First-principles data

Y0.25Sc0.75AlO3 (Pnma), statistically disordered mixed crystal / r2SCAN / formation energy -3.57 eV per atom
O1-NiO2 (P-3m1) / r²SCAN+U+rVV10 / formation energy -0.67 eV per atom